Q: What does LAK on r²SCAN geometries give for cubic SiC (3C, F-43m) doped with 7.6×10²⁰ cm⁻³ Zn (1.56% of the C sites) (periodic neutral impurities, r2SCAN lattice of the undoped host, spin-orbit coupling neglected) (remark: not checked against measurements)?
A: The theoretical mean energy of the second-lowest minority-spin Zn p level in the gap (above the valence band edge) is 2.21 eV, the theoretical bottom of the second-lowest minority-spin Zn p level in the gap (above the valence band edge) is 2.12 eV, the theoretical top of the second-lowest minority-spin Zn p level in the gap (above the valence band edge) is 2.35 eV, the filling of the second-lowest minority-spin Zn p level in the gap is 1.0 % and the share on Zn of the second-lowest minority-spin Zn p level in the gap is 28 %.

Task: estimate the PBEsol (partly with r²SCAN force constants) + T-matrix and Boltzmann transport result for N on O's site in α-Ga2O3 in R-3c (charge +5, N relaxed off the site, like an interstitial beside a vacancy, no free-carrier scattering, averaged over directions) (remark: the same calculation in r2SCAN missed its lab check on dopants that give free carriers; the defect's scattering is probably a little low).
Answer: critical defect concentration for a 10% drop in κ_L at 300 K 1.4e+19 cm^-3 and critical defect concentration for a 50% drop in κ_L at 300 K 2.3e+20 cm^-3

Task: estimate the DFT-PBEsol result for diffusion of the Si vacancy along the coincidence interface of tetragonal MoSi2(110) with N-terminated wurtzite AlN(000-1) (4:9 heterointerface supercell, azimuthal angle 0.1°, misfit strain of -2.8% and -3.1% accommodated in AlN) (remark: the same calculation in r2SCAN missed its lab check; an idealized interface).
Answer: E_seg relative to the same defect in bulk MoSi2 (negative = bound) -0.76 eV

Q: What does DFT-HSE06 give for the Ir_{Li} defect in ferroelectric lithium niobate (remark: a further charge may be stable; the carriers may be the host's own; a charge may not be stable)?
A: The highest stable charge state is 6 e.

Task: estimate the DFT-r2SCAN result for the C_{i} defect in AlN2Ti in I41/amd (C pushes one N aside and takes its lattice position, CH4/H2 atmosphere at 1 bar of each gas, barring compound formation) (remark: not checked against measurements).
Answer: base-10 logarithm of the solid solubility of carbon at 100 °C in atoms per matrix atom -71.8, base-10 logarithm of the solid solubility of carbon at 400 °C in atoms per matrix atom -37.5 and base-10 logarithm of the solid solubility of carbon at 800 °C in atoms per matrix atom -21.4

Task: estimate the RPBE result for an adsorbed Zn monomer on two Zn monolayers grown pseudomorphically on Cu(100) (remark: not checked against measurements; a lower route may have been missed; a lower site may have been missed; the adatom is metastable, as it's lower once it enters or rearranges the surface; it may sink or react before it hops; the adatom is partly embedded, or the surface buckles under it; the added element's arrangement is assumed).
Answer: energy barrier for the exchange mechanism with a surface atom 0.024 eV

Q: What does DFT-r2SCAN give for a Ga atom (bonded to 4 O; 3.89 Å from the defect) (the lower in shift of 2 such) at an O vacancy holding one H (charge +1; as H on metal; the missing O was bonded to 1 In and 2 Zn; nearest metals Zn at 1.9 Å, Zn at 1.9 Å, In at 2.8 Å, Ga at 3.2 Å and Ga at 3.4 Å) in amorphous In-Ga-Zn oxide (In:Ga:Zn = 1:1:2) (remark: not checked against measurements; a learned potential made the glass; without the cell's charged background, about 0.2 eV higher per unit of positive charge; with the core hole its sign may differ)?
A: The initial-state contribution to the Ga 1s binding energy shift from the average over Ga atoms in the defect-free film is -0.21 eV and the change in the atom's initial-state Ga 1s binding energy on introducing the defect is -0.07 eV.

Task: estimate the DFT-r2SCAN result for bulk BAs (F-43m) in which Be substitutes for 3.12% of the B (N_Be = 1.1×10²¹ cm⁻³) (periodically doped with neutral impurities, r2SCAN cell parameters from before doping) (remark: not checked against measurements).
Answer: ⟨Δa/a⟩ expected on full cell relaxation 0.205 %, linear lattice strain per unit dopant concentration 1.79 Å³ and theoretical ΔE_g from dopant-induced strain only 0.006 eV

Q: What does DFT-PBEsol give for the band of the antisymmetric B-Cl stretch of Cl bonded to B (mixed with the skeletal bend at B bonded to two Cl and O; one mode per cell) at the reacting site after the step O-SiMe3* + BCl3 → O-BCl2* + SiMe3Cl (earlier: SiMe3(NMe2) binds at O-H and loses NMe2 as HNMe2) on α-cristobalite SiO2(101) with 4.9 single silanols per nm² (1.6 nm² cell) (remark: not checked against measurements; the product may have lower forms; rough, from few k-points)?
A: The IR intensity per cell summed over both in-plane directions is 160 km/mol.

Task: estimate the r²SCAN+rVV10//rev-vdW-DF2 result for MoO2F2* → MoO2F* + F* on Mo(110) precovered with 10.7 F/nm² (1.12 nm² of surface per periodic cell) (remark: the same calculation in rev-vdW-DF2 missed its lab check on clean surfaces' barriers; the layer has a lower arrangement that the search missed; the saddle has no imaginary mode on a rigid slab; the layer rearranges into a higher form than its reference, and a lower one may exist; an earlier saddle may be higher; the top lies below the separated reactants or products).
Answer: saddle-point energy with respect to the gaseous reactant -3.66 eV and transition-state destabilisation relative to the clean surface, both energies referenced to the gas (positive = less stable) 0.45 eV

Q: What does DFT-PBEsol give for Pt at the coincidence interface of Mo(110) with β-Si3N4(0001) (one solute atom per 1.05 nm², matched at 15:2 surface cells, rotated by 19.5°, Si3N4 strained by 3.6% and 1.5%) (remark: not checked against measurements; an idealized interface, with no sites tried inside the Si3N4)?
A: The energy change on moving the solute from a substitutional site in bulk Mo to the most stable segregation site is -1.80 eV.

Task: estimate the DFT-r2SCAN result for an extra Rh atom in amorphous SiOₓ with x = 1.75 (charge +1, mean over cells' lowest sites) (remark: this method missed its lab check; the glass is a bond-switching model).
Answer: nearest-neighbour distance from Rh 2.16 angstrom